Simulation summary

[an optimally tuned hybrid (PBE-based, with a spin-orbit correction)] orthorhombic TiRb2Se3 (space group Cmcm): offset of the lowest direct gap above the band gap, calculated with the optimally tuned hybrid = 0.00 eV